- bare Pt(111), one impact of a neutral 14.3 eV Xe atom, incident at 45° from the normal, on a line that passes 1.17 Å from Pt at the top and 1.94 Å from Pt at the top, slab at 0 K, depths below the host's highest atom, negative above it: r2SCAN molecular dynamics (remark: one trajectory, not a mean) depth of the projectile at t = 1.3 fs -4.23 Å, depth of the projectile at t = 16.5 fs -3.73 Å, depth of the projectile at t = 30.6 fs -3.27 Å, depth of the projectile at t = 44.8 fs -2.81 Å, depth of the projectile at t = 59.1 fs -2.35 Å, depth of the projectile at t = 74 fs -1.92 Å
- gas-phase reaction Li(allyl) → Li + allyl: a collision-limit estimate on ωB97M(2)//PBE0-D3(BJ) (remark: not checked against measurements) log10 of an upper bound on the high-pressure rate constant in s⁻¹ at 200 °C -6.8, log10 of an upper bound on the high-pressure rate constant in s⁻¹ at 300 °C -2.8, log10 of an upper bound on the high-pressure rate constant in s⁻¹ at 400 °C 0.1
- clean RuAl(110) slab, surface Ru atom (bonded to 6 Al and 4 Ru, and to F and Ta of the adsorbate; 0.1 Å above the adsorbate-free surface's top heavy atom; one of 2 alike) beside intact adsorbed TaF5, surface coverage 1.00 nm⁻²: RPBE ΔSCF on r2SCAN+rVV10 geometries (remark: its lab check passed, but had no case like this) Ru 3d5/2 BE shift from the substrate signal 0.16 eV
- amorphous SiO2 with 4.1 OH per 100 Å² of surface, reaction [C5H13O2Si]* + Ru(PhEt)(Et-chd) → [C5H13O2Si]Ru(PhEt)* + Et-chd (Ru(PhEt)(Et-chd) = (1-ethyl-1,4-cyclohexadiene)(ethylbenzene)ruthenium) at a full inhibitor layer of trimethoxy(propyl)silane (bound by Si(nPr)(OMe)3 + H* → SiC5H13O2* + CH4O; 2.8 per nm²), surface cell area 1.45 nm², p = 10 Pa: transition-state theory on r2SCAN+rVV10 (remark: not checked against measurements; from a constrained structure, not a true saddle; one patch of a glass that a learned potential made; the constraint may raise the top; the slab has a lower form; the true top may be higher; with estimated vibrations) log10 of the reactive sticking coefficient at 250 °C -30.3